DFT results

corundum (Al2O3), Co(Al), neutral charge state by DFT-PBEsol → distance from Co to O (the 3 nearest O) 1.92 Å, stretching force constant between Co and O (the 3 nearest O) 7.7 eV/Å², distance from Co to O (the 4th to 6th nearest O) 1.92 Å, stretching force constant between Co and O (the 4th to 6th nearest O) 7.0 eV/Å²